near-interface oxygen vacancy in a-Al₂O₃/a-SiO₂, 2.6 Å into the amorphous Al2O3 from interface 1, total charge 0, reaction: the O vacancy + H2 → 2 H on its cations by r2SCAN meta-GGA (remark: one path at one site in one model; not checked against measurements) → relative energy of the initial state (zero: separated neutral site and H₂ gas molecule) 1.01 eV, saddle-point energy relative to the neutral site and H₂ at infinite separation 1.21 eV, energy of the reaction-path end point relative to the neutral site and H₂ at infinite separation -1.12 eV
oxygen vacancy near the interface between Al₂O₃ and As-terminated In₀.₅Ga₀.₅As(001), 5.2 Å into the amorphous Al2O3 from interface 1, the upper As-terminated (001) face of In0.5Ga0.5As against Al2O3, total charge 0, reaction: the O vacancy + H2 → 2 H on its cations by HSE06 hybrid DFT (remark: one path at one site in one model; not checked against measurements) → relative energy of the initial state (zero: separated neutral site and H₂ gas molecule) 0.61 eV, saddle-point energy relative to the neutral site and H₂ at infinite separation 1.00 eV, energy of the reaction-path end point relative to the neutral site and H₂ at infinite separation -0.84 eV
an O vacancy near the interface of Al2SiO5 on GaN(0001), 1.1 Å into the amorphous Al2SiO5 from interface 2, the N face, (000-1), of GaN against Al2SiO5, total charge 0, reaction: among the atoms of the O vacancy + H2, a step that breaks Al-Si and H-H and forms Al-H, Al-H, Al-H, O-Si and Si-H by HSE06 hybrid DFT (remark: one path at one site in one model; not checked against measurements) → relative energy of the initial state (zero: separated neutral site and H₂ gas molecule) 0.22 eV, energy of the reaction-path end point relative to the neutral site and H₂ at infinite separation 0.02 eV
O vacancy close to the Si(110)/SiO₂ interface, 0.7 Å into the amorphous SiO2 from interface 1, total charge 0, reaction: Si-Si + H2 → Si-H + H-Si by HSE06 hybrid DFT (remark: one path at one site in one model; may include a change elsewhere in the stack; not checked against measurements) → relative energy of the initial state (zero: separated neutral site and H₂ gas molecule) 0.36 eV, saddle-point energy relative to the neutral site and H₂ at infinite separation 1.86 eV, energy of the reaction-path end point relative to the neutral site and H₂ at infinite separation -0.62 eV
regular Si-O bond near the interface of SiO2 on relaxed Si0.25Ge0.75(001), 0.4 Å into the Si0.25Ge0.75 from interface 1, total charge 0, reaction: Si-O + H2 → Si-H + H-O by r2SCAN+rVV10 (remark: one path at one site in one model; not checked against measurements) → relative energy of the initial state (zero: separated neutral site and H₂ gas molecule) 0.01 eV, saddle-point energy relative to the neutral site and H₂ at infinite separation 2.22 eV
oxygen vacancy near the a-SiO₂/β-Ga₂O₃(-201) interface, 6.1 Å into the β-Ga2O3 from interface 1, total charge 0, reaction: the O vacancy + H2 → 2 H on its cations by RPBE (remark: one path at one site in one model; the H2 is bound to the site; the start is hardly a minimum; not checked against measurements) → relative energy of the initial state (zero: separated neutral site and H₂ gas molecule) 2.24 eV
oxygen vacancy (V_O) close to the interface of ZnO(11-20) with amorphous Al₂O₃, 3.8 Å into the ZnO from interface 1, total charge 0, reaction: the O vacancy + H2 → 2 H on its cations by RPBE (remark: one path at one site in one model; not checked against measurements) → relative energy of the initial state (zero: separated neutral site and H₂ gas molecule) 2.32 eV, saddle-point energy relative to the neutral site and H₂ at infinite separation 2.69 eV, energy of the reaction-path end point relative to the neutral site and H₂ at infinite separation 1.35 eV
O vacancy close to the Si(001)/HfO₂ interface, 1.0 Å into the amorphous HfO2 from interface 2, the lower (001) face of Si against HfO2, total charge 0, reaction: the O vacancy + H2 → 2 H on its cations by r2SCAN meta-GGA (remark: one path at one site in one model; the H2 is bound to the site; may include a change elsewhere in the stack; not checked against measurements) → relative energy of the initial state (zero: separated neutral site and H₂ gas molecule) 0.61 eV, saddle-point energy relative to the neutral site and H₂ at infinite separation 0.66 eV, energy of the reaction-path end point relative to the neutral site and H₂ at infinite separation -0.66 eV
oxygen vacancy near the interface between nitrided SiO₂ and the polar faces of 4H-SiC, 0.6 Å into the amorphous SiO2 from interface 2, the C face, (000-1), of 4H-SiC against nitrided SiO2, total charge 0, reaction: Si-C + H2 → Si-H + H-C by HSE06 hybrid DFT (remark: one path at one site in one model; the reactants have a lower arrangement; not checked against measurements) → relative energy of the initial state (zero: separated neutral site and H₂ gas molecule) 0.52 eV
O vacancy near the interface of a HfO₂ and SiO₂ bilayer on Si(110), HfO₂ outermost, 0.4 Å into the amorphous SiO2 from interface 3, the second interface of SiO2 with HfO2, total charge 0, reaction: Si-Si + H2 → Si-H + H-Si by r2SCAN meta-GGA (remark: one path at one site in one model; the reactants have a lower arrangement; not checked against measurements) → relative energy of the initial state (zero: separated neutral site and H₂ gas molecule) 0.31 eV
oxygen vacancy near the interface between Al₂O₃ and In-terminated InP(001), 0.1 Å into the amorphous Al2O3 from interface 1, the upper cation-terminated (001) face of InP against Al2O3, total charge 0, reaction: the O vacancy + H2 → 2 H on its cations by HISS (remark: one path at one site in one model; not checked against measurements) → relative energy of the initial state (zero: separated neutral site and H₂ gas molecule) 0.73 eV, saddle-point energy relative to the neutral site and H₂ at infinite separation 1.75 eV